lead tin oxide (PbSn$_3$O$_4$) (Pmm2), 2D slab, 2 layers by HSE06 => calculated smallest direct gap 2.388 eV
SiC7 (P-42m), neutral Si vacancy, under +0.8% of biaxial strain in the (001) plane, 32-atom cell, C-rich by MACE-MPA-0 (machine-learned potential) => energy of formation 5.48 eV